First-principles data

When InGaO3 II is calculated with MACE-MPA-0 (machine-learned potential), the minimum optical phonon frequency ω_min at the Γ point (imaginary modes negative) is 81.27 cm-1.
We ran PET-OMat-S (machine-learned potential) on trigonal HgMg2Se3 (#164) (on the lattice of PbMg2Se3) and found that its minimum optical phonon frequency ω_min at the Γ point (imaginary modes negative) is -75.22 cm-1.
When monoclinic Ga3LuO6 (#8) is calculated with SevenNet-0 (machine-learned potential), the minimum optical phonon frequency ω_min at the Γ point (imaginary modes negative) is 64.96 cm-1.
When NiAs-type TiSe (P63/mmc) is calculated with DFT (r2SCAN), the minimum optical phonon frequency ω_min at the Γ point (imaginary modes negative) is 170.2 cm-1.
When hexagonal AgCuSn2 (#187) is calculated with PET-OMat-S (machine-learned potential), the minimum optical phonon frequency ω_min at the Γ point (imaginary modes negative) is 49.41 cm-1.
When cubic KAgO (#216) is calculated with DFT (PBE), the minimum optical phonon frequency ω_min at the Γ point (imaginary modes negative) is 63.47 cm-1.
We ran SevenNet-0 (machine-learned potential) on orthorhombic W2MoO9 (#65) and found that its minimum optical phonon frequency ω_min at the Γ point (imaginary modes negative) is -226.2 cm-1.
When trigonal ordered Ge0.625Si0.375 (#156) (-3.6% uniaxial strain along [0001]) is calculated with GFN1-xTB (tight binding), the minimum optical phonon frequency ω_min at the Γ point (imaginary modes negative) is 42.34 cm-1.